compound; space group; case; theory; result
Ti2NbSn; Ama2; -; HSE06; density of states within about 0.2 eV of the Fermi level 1.021 states/eV per atom
EuCa3Zn2; P4mm; -; PBEsol+U; theoretical band gap 0.00 eV
RbScMnCl6; P312; -; TASK; magnetic moment 0.56 μB/atom
Ru2Al2Ge; P-3m1; on the lattice of Co2Al2Ge; LDA; density of states within about 0.2 eV of the Fermi level 0.449 states/eV per atom